First-principles data

Cr₄K₃O₁₂ (space group R3, #146) by r2SCAN+U -> calculated Eg 2.3 eV
NaVO2 (space group R-3m) by DFT (r2SCAN) -> calculated Eg 0.4 eV
DyLiS₂ (space group P6₃mc, #186) by hybrid DFT (HSE06) (remark: 4f levels left out) -> calculated Eg 3.0 eV
BaI2 (space group Fm-3m) by r2SCAN+rVV10 -> calculated Eg 3.9 eV
AlMg₂Ni (space group C2/m, #12) by DFT (r2SCAN) -> calculated Eg 0.0 eV
FeGeN₂ (space group Pna2₁, #33) by DFT (r2SCAN) -> calculated Eg 0.7 eV
Rb4CO2(C2O4)2 (space group P2/m) by hybrid DFT (HSE06) -> calculated Eg 4.6 eV
spinel Al₂S₄Zn by hybrid DFT (HSE06) -> calculated Eg 3.4 eV [lab value: band gap = 3.42 eV (spinel)]
AlFe₃Zr₂ (space group P6₃/mmc, #194) by DFT (r2SCAN) -> calculated Eg 0.0 eV
LaHg3 (space group P63/mmc) by DFT (PBE) -> calculated Eg 0.0 eV
KNaO₂Pd (space group Imm2, #44) by r2SCAN+rVV10 -> calculated Eg 1.8 eV
Ca2SbF4 (space group P-3m1) by DFT (r2SCAN) -> calculated Eg 0.5 eV
LiAgO2 (space group Pmna) by hybrid DFT (HSE06) -> calculated Eg 2.2 eV
LiBi2O5(OH) (space group P1) by r2SCAN+rVV10 -> calculated Eg 1.2 eV
Ga₃LiLu₃Mg₂ (space group Amm2, #38) by DFT (r2SCAN) -> calculated Eg 0.0 eV
CsAu4Sb2 (space group R-3m) by r2SCAN+rVV10 -> calculated Eg 0.0 eV
Cl₆Cs₃Lu (space group Fm3̄m, #225) by hybrid DFT (HSE06) -> calculated Eg 6.1 eV
Cs2CrTiN4 (space group F-43m) by hybrid DFT (HSE06) -> calculated Eg 1.2 eV
2D layered perovskite Cs₃I₉Sb₂ by hybrid DFT (HSE06) -> calculated Eg 1.8 eV [lab value: band gap = 2.05 eV (layered perovskite)]
Ge₂O₆Ti (space group C2, #5) by hybrid DFT (HSE06) -> calculated Eg 6.1 eV
I₂PdRhSe₂ (space group C2/m, #12) by hybrid DFT (HSE06) -> calculated Eg 0.7 eV
BaBiO3 (space group Imma) by DFT (r2SCAN) -> calculated Eg 0.0 eV
BaCdZn (space group Pnma, #62) by DFT (r2SCAN) -> calculated Eg 0.0 eV
Be₂Bi₂O₅ (space group C2/c, #15) by hybrid DFT (HSE06) -> calculated Eg 3.5 eV
B2 FK by hybrid DFT (HSE06) -> calculated Eg 8.9 eV [lab value: FK (Fm-3m): band gap = 10.9 eV]
CdClF (space group P2₁3, #198) by hybrid DFT (HSE06) -> calculated Eg 4.5 eV
CaFe₂S₄ (space group Pmna, #53) by DFT (r2SCAN) -> calculated Eg 1.2 eV
MnO₂Zn (space group I4̄2d, #122) by DFT (LDA) -> calculated Eg 0.0 eV
Rb2Cd2O3 (space group P21/c) by DFT (r2SCAN) -> calculated Eg 1.1 eV
As₂Au₃Cs₃ (space group R3̄m, #166) by evGW0 -> calculated Eg 2.2 eV
KMoO₆V (space group Cm, #8) by DFT (PBEsol) -> calculated Eg 2.8 eV
AuCl₂Na (space group C2/m, #12) by r2SCAN+rVV10 -> calculated Eg 3.4 eV